| Compound | Case | Method | Remark | Reaction threshold energy from thermochemistry at 0 K [eV] |
|---|---|---|---|---|
| the gas-phase dissociative ionization e⁻ + MnI2 → MnI⁺ + I + 2 e⁻ | - | PBE0-D3(BJ)//ωB97X-D3(BJ) | not checked against measurements; includes a large, rough spin-orbit shift | 10.81 |
| gas-phase ion-pair formation e⁻ + GeMe2(iPr) → GeMe2⁻ + iPr⁺ + e⁻ | - | r2SCAN-D4//ωB97X-D3(BJ) | not checked against measurements | 8.45 |
| dissociative electron attachment to gas-phase CH2I yielding I⁻ and CH2 | - | B2GP-PLYP-D3(BJ)//ωB97X-D3(BJ) | not checked against measurements | -0.18 |
| gas-phase dissociative electron attachment e⁻ + Ti(NMe2)2(OH)2 → Ti(NMe2)2(OH)⁻ + OH | - | PBE0-D3(BJ)//ωB97X-D3(BJ) | not checked against measurements; a ground state's spin is unsure | 4.75 |
| gas-phase ion-pair formation e⁻ + BHMeCl → BMeCl⁺ + H⁻ + e⁻ | - | PBE0-D3(BJ)//ωB97X-D3(BJ) | not checked against measurements | 10.42 |
| gas-phase ion-pair formation e⁻ + ZnEt(iBu) → ZnEt⁻ + iBu⁺ (rearranged) + e⁻ | - | PBE0-D3(BJ)//ωB97X-D3(BJ) | not checked against measurements | 8.52 |
| gas-phase dissociative ionization e⁻ + W(CO)5(NCMe) → W(CO)5⁺ + MeCN + 2 e⁻ | NCMe: acetonitrile | B2GP-PLYP-D3(BJ)//ωB97X-D3(BJ) | not checked against measurements | 10.04 |
| gas-phase dissociative ionization e⁻ + Li(MeCp) → Li + MeCp⁺ + 2 e⁻ | - | ωB97M-V//ωB97X-D3(BJ) | not checked against measurements; a ground state's spin is unsure | 11.54 |
| the gas-phase dissociative ionization e⁻ + tBu-dad → (CH3)3CNCHCHN⁺ (as loosely held pieces) + tBu + 2 e⁻ | parent molecule: 1,4-di-tert-butyl-1,4-diazabutadiene | PBE0-D3(BJ)//ωB97X-D3(BJ) | - | 9.26 |
| gas-phase ion-pair formation e⁻ + SiHMe2 → SiHMe⁺ + CH3⁻ + e⁻ | - | r2SCAN-D4//ωB97X-D3(BJ) | not checked against measurements | 11.08 |
| dipolar dissociation (DD) channel e⁻ + GaClBr → Br⁻ + [GaCl]⁺ + e⁻ (gas phase) | - | CCSD(T)//ωB97X-D3(BJ) | not checked against measurements | 8.09 |
| gas-phase dissociative ionization e⁻ + [Cu(iPr-amd)]2 → Cu(iPr-amd)⁺ + Cu(iPr-amd) + 2 e⁻ | iPr-amd: N,N'-diisopropylacetamidinato | ωB97M-V//ωB97X-D3(BJ) | not checked against measurements | 10.81 |
| GaClI⁻ formation by electron attachment to gas-phase GaCl2I with loss of a neutral chlorine atom | - | PBE0-D3(BJ)//ωB97X-D3(BJ) | not checked against measurements | 0.94 |
| the gas-phase dissociative electron attachment e⁻ + GeH2Cl → GeH2 + Cl⁻ | - | CCSD(T)//ωB97X-D3(BJ) | not checked against measurements | -0.56 |
| gas-phase dissociative ionization e⁻ + LuMe → Lu + CH3⁺ + 2 e⁻ | - | ωB97M-V//ωB97X-D3(BJ) | not checked against measurements; an atom's spin-orbit lowering may be too small | 12.93 |
| the gas-phase ion-pair formation e⁻ + CHCl2Br → CCl2Br⁺ + H⁻ + e⁻ | - | B2GP-PLYP-D3(BJ)//ωB97X-D3(BJ) | not checked against measurements | 11.26 |
| CF2CFO + F⁺ + 2e⁻ channel in the electron ionization of gas-phase CF3COF | parent molecule: trifluoroacetyl fluoride | B2GP-PLYP-D3(BJ)//ωB97X-D3(BJ) | this method's mean absolute error is over its lab check's limit | 22.25 |
| gas-phase dissociative ionization e⁻ + AlMe2(SiCl3) → AlMe2⁺ + SiCl3 + 2 e⁻ | - | B2GP-PLYP-D3(BJ)//ωB97X-D3(BJ) | not checked against measurements | 9.28 |
| gas-phase dissociative electron attachment e⁻ + MoCpMe(CO) → MoCp(CO) + CH3⁻ | - | ωB97M-V//ωB97X-D3(BJ) | not checked against measurements; a ground state's spin is unsure | 2.42 |
| the gas-phase dissociative ionization e⁻ + TeH(CF3) → Te(CF3) + H⁺ + 2 e⁻ | - | B2GP-PLYP-D3(BJ)//ωB97X-D3(BJ) | not checked against measurements | 16.23 |
| the gas-phase ion-pair formation e⁻ + RuOI → RuI⁺ + O⁻ + e⁻ | - | ωB97M-V//ωB97X-D3(BJ) | not checked against measurements; a ground state's spin is unsure | 10.92 |
| gas-phase dissociative electron attachment e⁻ + V(O)Me2 → VMe2⁻ + O | - | PBE0-D3(BJ)//ωB97X-D3(BJ) | not checked against measurements | 5.57 |
| the gas-phase dissociative electron attachment e⁻ + AlBr3(CO) → AlBr2(CO) + Br⁻ | - | r2SCAN-D4//ωB97X-D3(BJ) | not checked against measurements | 0.76 |
| the gas-phase dissociative ionization e⁻ + ZnMe(SMe) → Zn(SMe)⁺ + CH3 + 2 e⁻ | - | ωB97M-V//ωB97X-D3(BJ) | not checked against measurements | 10.89 |
| dissociative electron attachment to gas-phase PHBr yielding Br⁻ and PH | - | B2GP-PLYP-D3(BJ)//ωB97X-D3(BJ) | not checked against measurements | -0.56 |
| gas-phase dipolar dissociation e⁻ + RuF3(NH2) → RuF3⁻ + NH2⁺ + e⁻ | - | CCSD(T)//ωB97X-D3(BJ) | not checked against measurements; a ground state's spin is unsure | 10.51 |
| gas-phase dissociative ionization e⁻ + ZnEt(vinyl) → Zn(vinyl) + C2H5⁺ + 2 e⁻ | - | CCSD(T)//ωB97X-D3(BJ) | not checked against measurements | 11.12 |
| MoCl5 + Cl⁺ + 2e⁻ channel in the electron ionization of gas-phase MoCl6 | - | r2SCAN-D4//ωB97X-D3(BJ) | not checked against measurements | 14.73 |
| gas-phase dissociative ionization e⁻ + ZnMe(GeH3) → ZnMe⁺ + GeH3 + 2 e⁻ | - | PBE0-D3(BJ)//ωB97X-D3(BJ) | not checked against measurements | 10.16 |
| gas-phase dissociative ionization e⁻ + Fe(CO)4(CNMe) → Fe(CO)4 + CNMe⁺ + 2 e⁻ | CNMe: methyl isocyanide | B2GP-PLYP-D3(BJ)//ωB97X-D3(BJ) | this method's mean absolute error is over its lab check's limit; the double hybrid and the other functionals disagree; a ground state's spin is unsure; spin-contaminated | 14.85 |
| the gas-phase dissociative ionization e⁻ + SH → S⁺ + H + 2 e⁻ | - | r2SCAN-D4//ωB97X-D3(BJ) | not checked against measurements | 14.05 |
| gas-phase dissociative electron attachment e⁻ + SnEtCl → SnEt + Cl⁻ | - | ωB97M-V//ωB97X-D3(BJ) | not checked against measurements | 0.41 |